According to PBEsol, La2Mn2CGa2 (C2/m) has a mean Ga-site bond distance (CN = 3) of 2.446 Å.
At the r2SCAN level, NaB6C (Amm2) ((001) biaxial strain, ε = +2%) shows an electron effective mass of 0.35 m₀.
According to HSE06, γ-TeO2 has a maximum first-shell O–neighbour separation r_max of 2.070 Å.
According to GW (G0W0@PBEsol), CaCdC2O6 (R-3) has a theoretical smallest valence-to-conduction band gap at the same k-point of 6.831 eV.